r2SCAN+SOC predicts that InGa5P3Bi3 (P3m1) has a density of states within about 0.4 eV of the Fermi energy of 0.160 states/eV per atom.
GGA-PBEsol gives La2Ag3NiAl2 (P3m1) an elastic stiffness c33 of 82.58 GPa, an elastic stiffness c44 of 26.15 GPa, a Poisson's ratio (Voigt–Reuss–Hill average) of 0.341, a longitudinal acoustic velocity (polycrystalline average) of 3.991 km s⁻¹, a speed of sound (shear waves, polycrystal) of 1.960 km s⁻¹ and a Debye temperature (elastic) of 237.1 K.
GGA-PBEsol predicts that LiRuF6 (P312) has an elastic stiffness c44 of 13.62 GPa, a highest spin moment of any atom of 1.716 μB, a Poisson's ratio (Voigt–Reuss–Hill average) of 0.257, a longitudinal acoustic velocity (polycrystalline average) of 3.557 km s⁻¹, a speed of sound (shear waves, polycrystal) of 2.034 km s⁻¹ and a Debye temperature (elastic) of 292.7 K.
PET-OMat-S (machine-learned potential) predicts that MoRu4Co (R3) (-0.8% (0001) biaxial strain) (remark: without LO-TO splitting) has a highest-frequency Γ mode without LO–TO splitting of 238 cm-1.
r²SCAN gives TaPt5 (Cmmm) (at 2 GPa) an atomic volume of 15.4 Å³/atom.
r²SCAN predicts that LaFe2Si (C2/m) has a density of states within about 0.4 eV of the Fermi energy of 0.751 states/eV per atom, a spin polarization P close to the Fermi level of -19.24 % and a highest spin moment of any atom of 2.164 μB.
r²SCAN gives BaPtAu4 (Cmmm) (remark: without LO-TO splitting) a highest-frequency Γ mode without LO–TO splitting of 174 cm-1.
PET-OMat-S (machine-learned potential) gives MgCd2Se3 (Cmc21) an atomic volume of 28.9 Å³/atom.